Q: What does r2SCAN give for CaSb4Te7 in P-3m1?
A: The heat of formation is -0.4 eV per atom.

Task: estimate the optB86b-vdW result for Pt3Bi4Te2 in P31m.
Answer: heat of formation -0.3 eV per atom

Q: What does r2SCAN give for Rh4Zn3Sb in I4/mmm?
A: The heat of formation is -0.5 eV per atom.

Q: What does r2SCAN+U give for RbFeMo2O8 (rubidium iron molybdate) in P-3m1?
A: The heat of formation is -2.0 eV per atom.